Computed values

| Crystal | Case | Theory | Remark | Result |
|---|---|---|---|---|
| bare Pt(111) | ordered monolayer of the carboxylic acid C11H5F17O2 (R-COOH → RCOO* + ½ H2, R = 1H,1H,2H,2H-perfluorodecyl), 3 molecules per nm², 1 per cell | BEEF-vdW on rev-vdW-DF2 geometries | this kind of calculation missed its lab check; such changes were mostly too negative | WF shift vs. uncoated substrate 0.11 eV |
| unmodified gold (111) | ordered monolayer of the sulfonic acid C18H38O3S (R-SO3H → RSO3* + ½ H2, R = octadecyl), molecules packed at 4.58 per nm², 1 to a cell | rev-vdW-DF2 | this kind of calculation missed its lab check; such changes were mostly too negative; without the herringbone reconstruction | WF shift vs. uncoated substrate -1.43 eV |
| bare TiN(100) | ordered monolayer of the alcohol C12H26O (R-OH → RO* + ½ H2, R = dodecyl), 3.74 molecules per nm², 1 per cell | r²SCAN+rVV10 on rev-vdW-DF2 geometries | this kind of calculation missed its lab check; such changes were mostly too negative | WF shift vs. uncoated substrate 0.16 eV |
| unmodified ruthenium (0001) | ordered monolayer of the phosphonic acid C18H39O3P (R-PO(OH)2 → RPO3H* + ½ H2, R = octadecyl), molecules packed at 3.17 per nm², 1 to a cell | optB88-vdW on rev-vdW-DF2 geometries | this kind of calculation missed its lab check; such changes were mostly too negative; noisy by about 0.05 eV | WF shift vs. uncoated substrate -2.19 eV |
| adsorbate-free NiAl(110) | ordered monolayer of the phosphonic acid C12H27O3P (R-PO(OH)2 → RPO3H* + ½ H2, R = dodecyl), molecules packed at 3.46 per nm², 2 to a cell | optB88-vdW on rev-vdW-DF2 geometries | this kind of calculation missed its lab check; such changes were mostly too negative; noisy by about 0.05 eV | WF shift vs. uncoated substrate -1.67 eV |
| bare Ni(111) | ordered monolayer of the carboxylic acid C13H26O2 (R-COOH → RCOO* + ½ H2, R = dodecyl), 3.85 molecules per nm², 1 per cell | r²SCAN+rVV10 on rev-vdW-DF2 geometries | this kind of calculation missed its lab check; such changes were mostly too negative | WF shift vs. uncoated substrate -1.24 eV |
| unmodified silver (111) | ordered monolayer of the phosphonic acid C11H25O3P (R-PO(OH)2 → RPO3H* + ½ H2, R = undecyl), molecules packed at 3.47 per nm², 1 to a cell | optB88-vdW on rev-vdW-DF2 geometries | this kind of calculation missed its lab check; such changes were mostly too negative; noisy by about 0.05 eV | WF shift vs. uncoated substrate -0.50 eV |
| adsorbate-free AlN(10-10) | ordered monolayer of the carboxylic acid C8H8O2 (R-COOH → RCOO* + H*, R = benzyl, H* on a surface anion), molecules packed at 4.32 per nm², 2 to a cell | rev-vdW-DF2 | this kind of calculation missed its lab check; such changes were mostly too negative | work function change upon coating (vacuum level shift, no band bending) -0.78 eV |